Simulation summary

gallium(III) nitride, pair made of calcium incorporated on the gallium sublattice and the fluorine interstitial (Ca_Ga–F_i), charge -1, spin 1/2, about C1 symmetry, nucleus: Ca with 1 F at 2.19 Å and 4 N at 2.22 to 2.40 Å, part of the defect, 2.4 Å from the atom with the most spin by r²SCAN on HSE06 geometries → Voronoi spin population of the atom 0.029 electrons
α-quartz germania, pair made of aluminum incorporated on the germanium sublattice and hafnium incorporated on the germanium sublattice (Al_Ge–Hf_Ge), charge 0, spin 1/2, about C1 symmetry, nucleus: Ge with 4 O at 1.73 to 1.75 Å, 3.62 Å from the atom with the most spin by DD-PBE0 on HSE06 geometries (remark: HSE06, which gave the structure, may spread the hole too far) → Voronoi spin population of the atom -0.002 electrons
sinoite (disilicon dinitride oxide), pair made of aluminum incorporated on the silicon sublattice and phosphorus incorporated on the silicon sublattice (Al_Si–P_Si), charge -1, spin 1/2, about C1 symmetry, nucleus: Si with 1 O at 1.62 Å and 3 N at 1.71 to 1.73 Å, 2.98 Å from the atom with the most spin by PBEsol on HSE06 geometries (remark: this charge is never the stable one) → Voronoi spin population of the atom 0.009 electrons
α-aluminum oxide, pair made of carbon incorporated on the oxygen sublattice and silicon incorporated on the aluminum sublattice (C_O–Si_Al), charge 0, spin 1/2, about C1 symmetry, nucleus: Si with 5 O at 1.79 to 1.99 Å and 1 C at 1.80 Å, part of the defect, 1.8 Å from the atom with the most spin by HSE06 → Voronoi spin population of the atom 0.012 electrons, l = 0 projected spin population in the atom's PAW sphere -0.005 electrons, p-projected spin magnetization within the atom's PAW sphere -0.003 electrons, d-projected spin magnetization within the atom's PAW sphere 0.007 electrons
monoclinic HfO2 [P21/c], Sr on Hf's site next to W on Hf's site, charge -2, spin 1, about C1 symmetry, nucleus: Hf with 7 O at 2.04 to 2.24 Å, 3.53 Å from the atom with the most spin by r²SCAN on HSE06 geometries → Voronoi spin population of the atom 0.004 electrons
gallium(III) phosphide, phosphorus-on-gallium antisite defect (P_Ga), charge -1, spin 1/2, about C3v symmetry, nucleus: P with 1 P at 2.29 Å and 3 Ga at 2.35 to 2.36 Å, 2.29 Å from the atom with the most spin, mean of 3 alike by r²SCAN on HSE06 geometries → Voronoi spin population of the atom 0.131 electrons
BN [No. 216], substitutional Cu impurity at the B site, charge 0, spin 1, about C2v symmetry, nucleus: Cu with 4 N at 1.79 to 1.82 Å, part of the defect and with the most spin by DD-PBE0 on HSE06 geometries → Voronoi spin population of the atom 0.795 electrons
indium(III) phosphide, pair made of oxygen incorporated on the phosphorus sublattice and silicon incorporated on the indium sublattice (O_P–Si_In), charge +1, spin 1/2, about Cs symmetry, nucleus: In with 3 P at 2.54 to 2.56 Å, with the most spin, mean of 2 alike by DD-PBE0 on HSE06 geometries (remark: this charge is never the stable one) → Voronoi spin population of the atom 0.201 electrons
hafnon (hafnium orthosilicate), pair made of a silicon-on-hafnium antisite defect and a silicon-on-hafnium antisite defect (Si_Hf–Si_Hf), charge -1, spin 1/2, about C1 symmetry, nucleus: Si with 4 O at 1.60 to 1.68 Å, part of the defect, 2.89 Å from the atom with the most spin by r²SCAN on HSE06 geometries (remark: this charge is never the stable one) → Voronoi spin population of the atom 0.032 electrons
diamond cubic Si [Fd-3m], Au on Si's site next to Se on Si's site, charge +1, spin 1, about C3v symmetry, nucleus: Si with 3 Si at 2.33 to 2.34 Å and 1 Au at 2.40 Å, 2.4 Å from the atom with the most spin, mean of 3 alike by r²SCAN on HSE06 geometries (remark: the ground state is unsure) → Voronoi spin population of the atom 0.249 electrons
HZO [Pc, monoclinic], pair made of silicon incorporated on the hafnium sublattice and tungsten incorporated on the hafnium sublattice (Si_Hf–W_Hf), polar orthorhombic phase, Hf and Zr in alternate (001) planes, charge +1, spin 1/2, about C1 symmetry, nucleus: Hf with 7 O at 2.02 to 2.29 Å, 3.75 Å from the atom with the most spin by DD-PBE0 on HSE06 geometries → Voronoi spin population of the atom 0.004 electrons
gallium(III) arsenide, titanium interstitial (Ti_i), charge +2, spin 1, about C3v symmetry, nucleus: Ga with 4 As at 2.44 to 2.46 Å, 6.21 Å from the atom with the most spin, mean of 3 alike by HSE06 → Voronoi spin population of the atom 0.001 electrons, p-projected spin magnetization within the atom's PAW sphere 0.001 electrons
4H-silicon carbide [P63mc, hexagonal], pair made of boron incorporated on the silicon sublattice and magnesium incorporated on the silicon sublattice (B_Si–Mg_Si), 4H polytype, charge 0, spin 3/2, on the quasi-cubic site of Si and the quasi-cubic site of Si, about C1 symmetry, nucleus: Si with 4 C at 1.88 to 1.90 Å, 1.88 Å from the atom with the most spin by DD-PBE0 on HSE06 geometries (remark: the ground state is unsure) → Voronoi spin population of the atom 0.008 electrons
germanium, pair made of sulfur at a substitutional site and silicon at a substitutional site (S_Ge–Si_Ge), at the measured lattice, charge +1, spin 1/2, about Cs symmetry, nucleus: Ge with 4 Ge at 2.44 to 2.45 Å, 6.09 Å from the atom with the most spin, mean of 2 alike by DD-PBE0 on HSE06 geometries → Voronoi spin population of the atom 0.022 electrons
wurtzite ZnO [P63mc], Tc on Zn's site, charge +2, spin 1/2, about Cs symmetry, nucleus: Tc with 5 O at 1.84 to 2.15 Å, part of the defect and with the most spin by r²SCAN on HSE06 geometries (remark: the ground state is unsure) → Voronoi spin population of the atom 0.793 electrons
bixbyite yttria, pair made of hafnium incorporated on the yttrium sublattice and the hydrogen interstitial (Hf_Y–H_i), charge -1, spin 1/2, on the Y site with 6 O at a mean 2.28 Å, about C1 symmetry, nucleus: Y with 6 O at 2.25 to 2.38 Å, 3.8 Å from the atom with the most spin by PBEsol on HSE06 geometries → Voronoi spin population of the atom 0.146 electrons